Relaxed structures from a DFT study of B on Al's site next to Mg on Al's site in AlN (P63mc)

They can include metastable forms, forms that only their symmetry keeps from distorting, and reference structures, such as a clean host or a free molecule. Many lattices were held, and may come from another functional. Learned potentials proposed many of the starting structures, and made any amorphous part.

A supercell with the defect (78 Al, 1 B, 1 Mg and 80 N atoms, net moment 1 μB), relaxed in HSE06:
160
Lattice="-12.4285 0 0 6.2142 -5.3817 9.9579 -1.5536 13.4542 0" pbc="T T T"
Al -9.347 1.722 0.021
Al -12.479 1.804 0.017
Al -6.223 1.8 0.006
Al -10.879 4.475 0.007
Al -7.783 4.458 0.002
Al -12.43 7.174 0.001
Al -9.31 7.153 0.005
Al -6.216 7.171 0.002
Al -10.852 9.772 0.03
Al -7.757 9.859 0.001
Al -4.65 9.87 0.004
Al -1.498 9.923 0.02
Al -9.231 12.59 0.029
Al -6.197 12.558 0.006
Al -3.133 12.594 0.02
B -12.899 12.832 0.18
N -11.077 -0.777 1.616
N -4.648 -0.9 1.903
N -1.593 -0.888 1.906
N -7.663 -0.825 1.866
N -9.329 1.787 1.906
N -6.209 1.819 1.902
N -3.122 1.8 1.897
N -0.034 1.826 1.904
N -10.877 4.482 1.905
N -7.773 4.477 1.9
N -4.662 4.496 1.898
N -1.564 4.489 1.891
N -9.307 7.154 1.902
N -6.215 7.174 1.902
N -3.104 7.189 1.899
N -0.01 7.154 1.898
N -10.879 9.736 1.867
N -7.769 9.865 1.9
N -4.662 9.867 1.902
N -1.547 9.878 1.904
Mg -10.922 11.687 2.393
Al -10.905 0.925 2.456
Al -7.751 0.902 2.495
Al -4.671 0.896 2.487
Al -1.576 0.908 2.496
Al -9.323 3.586 2.494
Al -6.213 3.598 2.491
Al -3.113 3.592 2.482
Al -0.012 3.608 2.493
Al -10.871 6.28 2.489
Al -7.764 6.269 2.492
Al -4.656 6.287 2.481
Al -1.558 6.277 2.484
Al -9.326 8.957 2.493
Al -6.22 8.971 2.489
Al -3.106 8.98 2.489
Al 0.008 8.95 2.491
Al -7.77 11.668 2.493
Al -4.676 11.655 2.505
Al -1.587 11.674 2.456
N -6.216 -1.799 4.401
N -3.112 -1.802 4.406
N 0.007 -1.776 4.358
N -7.767 0.903 4.397
N -4.665 0.895 4.39
N -1.559 0.896 4.391
N 1.546 0.888 4.358
N -9.317 3.59 4.398
N -6.217 3.593 4.395
N -3.102 3.584 4.381
N 0.003 3.59 4.391
N -7.762 6.278 4.394
N -4.65 6.28 4.384
N -1.546 6.276 4.383
N 1.562 6.28 4.395
N -9.319 8.967 4.403
N -6.216 8.967 4.392
N -3.109 8.982 4.391
N -0.004 8.966 4.391
N -9.344 -1.78 4.468
Al -7.787 -0.904 4.973
Al -4.668 -0.899 4.984
Al -1.555 -0.9 4.975
Al 1.557 -0.896 4.999
Al -9.325 1.789 4.971
Al -6.217 1.794 4.979
Al -3.112 1.79 4.976
Al -0.002 1.791 4.97
Al -7.765 4.493 4.994
Al -4.654 4.479 4.961
Al -1.552 4.483 4.973
Al 1.557 4.486 4.98
Al -9.313 7.177 4.987
Al -6.206 7.172 4.964
Al -3.093 7.182 4.96
Al 0.006 7.177 4.974
Al -7.769 9.863 4.987
Al -4.671 9.858 4.995
Al -1.547 9.877 4.964
Al 1.549 9.886 4.97
N -6.206 -3.605 6.903
N -3.133 -3.615 6.911
N -0.003 -3.581 6.869
N 3.103 -3.594 6.886
N -7.76 -0.894 6.889
N -4.661 -0.902 6.885
N -1.563 -0.912 6.879
N 1.536 -0.882 6.898
N -6.211 1.797 6.88
N -3.105 1.782 6.873
N 0 1.791 6.873
N 3.107 1.804 6.879
N -7.756 4.517 6.911
N -4.647 4.468 6.855
N -1.546 4.48 6.87
N 1.561 4.485 6.881
N -9.297 7.173 6.901
N -6.182 7.158 6.866
N -3.082 7.178 6.854
N 0.015 7.175 6.874
Al 3.102 -1.79 7.446
Al -4.628 6.264 7.403
Al -6.215 -1.797 7.465
Al -3.118 -1.811 7.474
Al -0.005 -1.793 7.475
Al -7.766 0.899 7.463
Al -4.66 0.894 7.468
Al -1.553 0.886 7.463
Al 1.554 0.908 7.476
Al -6.203 3.59 7.462
Al -3.094 3.576 7.455
Al 0.006 3.585 7.465
Al 3.119 3.602 7.474
Al -7.724 6.318 7.494
Al -1.536 6.274 7.454
Al 1.566 6.279 7.463
Al -6.23 8.915 7.496
Al -3.104 8.966 7.459
Al -0.003 8.97 7.462
Al 3.096 8.974 7.47
N -3.075 3.556 9.349
N -4.404 6.132 9.287
N -1.513 6.266 9.347
N -4.743 -4.682 9.448
N -1.563 -4.483 9.353
N 1.539 -4.487 9.368
N 4.632 -4.469 9.374
N -3.135 -1.85 9.378
N -6.213 -1.806 9.369
N -0.005 -1.793 9.372
N 3.098 -1.785 9.359
N -4.659 0.889 9.371
N -1.55 0.872 9.365
N 1.565 0.918 9.375
N 4.661 0.904 9.365
N -6.212 3.593 9.355
N 0.015 3.584 9.367
N 3.148 3.641 9.377
N 1.579 6.28 9.364
N -7.631 6.449 9.446
Al 4.652 -0.893 9.948
Al 3.08 -3.572 9.955
Al 1.551 -0.884 9.952
Al 3.122 1.822 9.957
